crystal & symmetry & case & functional & remark & result \\
\hline
In$_{2}$O$_{3}$ with an amorphous structure & - & O atom (neighbours In at 2.08 Å (which has 5 O), In at 2.18 Å (5 O), In at 2.19 Å (5 O), In at 2.27 Å (5 O); 2.58 Å from the defect) at an O vacancy holding one H (charge +1; as H on metal; the missing O was bonded to 4 In; nearest metals In at 1.9 Å, In at 2.2 Å, In at 2.2 Å, In at 2.7 Å and In at 3.4 Å) & LAK on r2SCAN geometries & such values missed their lab check; a learned potential made the glass & ¹⁷O quadrupole coupling constant (C_Q) -1.24 MHz; EFG asymmetry parameter η 0.41 \\
amorphous In-Ga oxide (In:Ga = 1:5) & - & O atom (bonded to 3 Ga; 2.58 Å from the defect) at interstitial H (charge -1; as H on metal; nearest metals Ga at 1.5 Å, Ga at 2.2 Å, Ga at 2.6 Å, Ga at 3.2 Å and Ga at 3.3 Å) & r2SCAN meta-GGA & such values missed their lab check; a learned potential made the glass; usually not the lowest form at this charge & ¹⁷O quadrupole coupling constant (C_Q) -4.48 MHz; EFG asymmetry parameter η 0.69 \\
amorphous Si$_{3}$N$_{4}$ surface terminated with 4.3 NH$_{2}$ and 4.3 NH per nm² & - & etch step (*N)3SiF + HF(g) + HF(g) → (*N)2SiF2 + *NH + HF(g) (HF breaking the Si-N back bond, with a second HF as the proton's relay), Si site with initial bond lengths Si-F 1.60 Å and Si-N 1.73, 1.76, 1.78 Å, breaking the 1.78 Å bond, 1.16 nm² cell & r2SCAN+rVV10 & its edge-sharing tetrahedra may be unusually reactive; one patch of a glass that a learned potential made; one site of one small amorphous model; the surface is metastable, as it has a lower form & equilibrium length of the product's new Si-F bond 1.60 angstrom; equilibrium length of the product's new N-H bond 1.01 angstrom \\
amorphous ternary oxide containing gallium and zinc in a mole ratio of 1 to 1 & - & O atom (bonded to 2 Ga and 1 Zn; 3.16 Å from the defect) at an O vacancy with one H 2.2 Å away (charge -1; as H on metal; the missing O was bonded to 1 Ga and 3 Zn; the metals nearest to the vacant site are Zn at 1.5 Å, Zn at 1.9 Å, Zn at 2.1 Å, Ga at 2.3 Å and Ga at 3.4 Å) & HSE06 on r2SCAN geometries & such values missed their lab check; a learned potential made the glass; the structure isn't a minimum in HSE06; metals trap two of the electrons & ¹⁷O quadrupole coupling constant (C_Q) -5.59 MHz \\
α-cristobalite SiO$_{2}$(101) with a single-silanol density of 4.9 nm⁻² & - & reaction O-H* + SnCl4 → O-SnCl3* + HCl (first ligand exchange), periodic cell with a 1.63 nm² cross section & transition-state theory on rev-vdW-DF2//r2SCAN+rVV10 & r2SCAN+rVV10 missed its lab check on barriers; the products lie above the transition state & log10 of the barrier-crossing rate in s⁻¹ per vacant site from the gas phase at 100 °C and 1 Torr -4.1; log10 of the barrier-crossing rate in s⁻¹ per vacant site from the gas phase at 200 °C and 1 Torr -3.2; log10 of the barrier-crossing rate in s⁻¹ per vacant site from the gas phase at 300 °C and 1 Torr -2.6; log10 of the barrier-crossing rate in s⁻¹ per vacant site from the gas phase at 400 °C and 1 Torr -2.1; base-10 logarithm of the forward reaction rate constant (s⁻¹) from the adsorbed complex at 100 °C 1.2; base-10 logarithm of the forward reaction rate constant (s⁻¹) from the adsorbed complex at 200 °C 3.5 \\
amorphous-phase CaMgSi$_{2}$O$_{6}$ & - & one triplet O2 molecule, most stable site in a single supercell, center 2.45 Å from the nearest unperturbed host atom, shortest guest–host distance d(O–O) = 2.63 Å, static & r2SCAN+rVV10 & a learned potential made the glass; the search can miss sites where the gas takes an electron or reacts & harmonic vibrational frequency of the guest's highest mode with the glass atoms frozen 1570 cm-1; harmonic vibrational frequency of the guest's 2nd highest mode with the glass atoms frozen 240 cm-1; 3rd highest harmonic frequency of the guest (host atoms fixed) 210 cm-1; rigid-host harmonic frequency ω of guest mode 4 (in descending order of frequency) 130 cm-1; rigid-host harmonic frequency ω of guest mode 5 (in descending order of frequency) 110 cm-1; rigid-host harmonic frequency ω of guest mode 6 (in descending order of frequency) 90 cm-1 \\
amorphous Ga2O3 & - & Ga atom (with a share of the trapped electrons; neighbours O at 1.91, 2.01, 2.01, 2.09 and 2.13 Å; nearest metal Ga at 2.73 Å; 1.72 Å from the defect) at an O vacancy (charge 0; the missing O was bonded to 4 Ga; nearest metals Ga at 1.2 Å, Ga at 1.7 Å, Ga at 2.2 Å, Ga at 2.5 Å and Ga at 3.5 Å) & HSE06 on r2SCAN geometries & such values missed their lab check; a learned potential made the glass & ⁷¹Ga quadrupolar coupling constant C_Q -5.7 MHz; EFG asymmetry parameter η 0.41 \\
ZrHfO$_{4}$ & P$\bar{1}$, No. 2 & point defect Li$_{Hf}$, chemically ordered alloy & DD-RSH-CAM & - & (0/+1) charge transition level above the VBM 2.22 eV; (0/+1) charge transition level below the CBM 4.31 eV; (-3/0) charge transition level above the VBM 2.41 eV; (-3/0) charge transition level below the CBM 4.12 eV \\
wurtzite GaN & P6$_{3}$mc, No. 186 & O$_{N}$-V$_{Ga}$ associate, μ$_{tot}$(q = -1) = 1 μB, μ$_{tot}$(q = -2) = 0 μB & DD-r2SCAN & from an extrapolated curve; such barriers missed their lab check, and real ones can be far lower & classical hole-capture energy barrier from the crossing of the configuration-coordinate curves, initial charge -2 1.26 eV \\
monoclinic ZrO$_{2}$ & - & Cl$_{O}$-Mg$_{Zr}$ associate, charge -2, spin 1/2, on the O site with 3 Zr at a mean 2.09 Å, about C1 symmetry, nucleus: Zr with 7 O at 2.04 to 2.30 Å, 5.63 Å from the atom with the most spin & r2SCAN on HSE06 geometries & not checked against measurements & ⁹¹Zr quadrupole coupling constant C$_{Q}$ -24.5 MHz \\
vacancy-compensated La-doped Pca2₁ HfO$_{2}$, La on 6.25% of cation sites and vacancies on 1.56% of O sites & - & -2% biaxially strained (001) film, disorder represented by a single Hf$_{30}$La$_{2}$O$_{63}$ SQS, concerted polarization flip, polar and spacer layers exchanging roles & r2SCAN+rVV10 & - & transition-state cell volume normalised by the number of cation sites 32.85 Å³; computed band-gap energy (at the transition state) 4.17 eV \\
decomposition of chemisorbed or physisorbed CH$_{2}$C(O)CHC(CH)O to surface-bound CH$_{2}$CCHC(CH)O and O on Al/Ru-terminated RuAl(110) & - & - & rev-vdW-DF2 & not checked against measurements & reaction energy for separately adsorbed reactants and products -0.40 eV \\